First-principles data

| Formula | Symmetry | System | Method | Remark | Result | measured |
|---|---|---|---|---|---|---|
| NbZrF6 | Fm-3m, no. 225 | biaxially strained by -1% in the (111) plane | PW91 | - | DOS near EF (about ±0.2 eV) 1.059 states/eV per atom; ΔE vs. the undeformed cell 0.074 meV per atom; mean in-plane normal stress in the tension-positive convention -0.202 GPa | - |
| TiRuPb2O6 | I4/m, no. 87 | - | LDA | - | DOS near EF (about ±0.2 eV) 0.563 states/eV per atom; maximum atom-resolved spin moment 0.001 Bohr magnetons | - |
| SnIn | C222, no. 21 | - | r2SCAN | - | DOS near EF (about ±0.2 eV) 0.456 states/eV per atom | - |
| IrScSi3 | I4mm, no. 107 | - | PBEsol | - | DOS near EF (about ±0.2 eV) 0.322 states/eV per atom | - |
| MoNb | Cmmm, no. 65 | - | r2SCAN | - | DOS near EF (about ±0.2 eV) 0.620 states/eV per atom; mean magnitude of the group velocity on the Fermi surface 7.674 10⁵ m/s; total-energy difference E − E_Cmm2 -15.68 meV per atom | - |
| YP | P6_3/mmc, no. 194 | - | r2SCAN | - | DOS near EF (about ±0.2 eV) 0.024 states/eV per atom | - |
| TaZrC2 | Pmm2, no. 25 | - | PBE | - | DOS near EF (about ±0.2 eV) 0.669 states/eV per atom | - |
| Cu | - | - | LDA | - | DOS near EF (about ±0.2 eV) 0.287 states/eV per atom; mean magnitude of the group velocity on the Fermi surface 11.21 10⁵ m/s; shear modulus (VRH average) 63.08 GPa; polycrystalline Young's modulus (Hill) 170.0 GPa; c11 228.8 GPa; c12 163.9 GPa | shear modulus 45 GPa (fcc), Young's modulus 120 GPa (fcc), C11 168 GPa (single crystal, 300 K), C12 121.4 GPa (cubic, single crystal, 298 K) |
| BaBC7 | Amm2, no. 38 | - | PW91 | - | DOS near EF (about ±0.2 eV) 0.213 states/eV per atom | - |
| Bi2PrO4I | P4/mmm, no. 123 | +1% [100] uniaxial strain, lateral dimensions fixed | PBEsol | - | DOS near EF (about ±0.2 eV) 1.050 states/eV per atom; spin polarization near the Fermi level 96.93 %; maximum atom-resolved spin moment 1.795 Bohr magnetons; ΔE vs. the undeformed cell 0.926 meV per atom; axial stress under uniaxial loading (tensile positive) 1.532 GPa | - |
| Cu3Al | Pmmn | -2% biaxial strain in the (001) plane | r2SCAN | - | DOS near EF (about ±0.2 eV) 0.283 states/eV per atom; ΔE vs. the undeformed cell 8.086 meV per atom; mean in-plane normal stress in the tension-positive convention -5.256 GPa | - |
| Cu5Nb2Ti3 | P3m1, no. 156 | P = 10 GPa | PBEsol | doubtful: the average over energy may be far from the value at the Fermi level itself, and can even change the other way | DOS near EF (about ±0.2 eV) 0.879 states/eV per atom | - |
| orthorhombic NiGe | Pnma | - | PBE | - | DOS near EF (about ±0.2 eV) 0.277 states/eV per atom | - |
| CoMo | Pm-3m | - | LDA | - | DOS near EF (about ±0.2 eV) 1.976 states/eV per atom; mean magnitude of the group velocity on the Fermi surface 2.750 10⁵ m/s; spin polarization near the Fermi level -34.67 %; maximum atom-resolved spin moment 1.028 Bohr magnetons | - |
| NiPtFe2 | Pmmm, no. 47 | - | LDA (VWN) | - | DOS near EF (about ±0.2 eV) 0.691 states/eV per atom; mean magnitude of the group velocity on the Fermi surface 3.700 10⁵ m/s; spin polarization near the Fermi level -35.55 %; maximum atom-resolved spin moment 2.643 Bohr magnetons | - |
| hcp Rh | - | P = 1.5 GPa | rSCAN | - | DOS near EF (about ±0.2 eV) 1.654 states/eV per atom; mean magnitude of the group velocity on the Fermi surface 3.867 10⁵ m/s | - |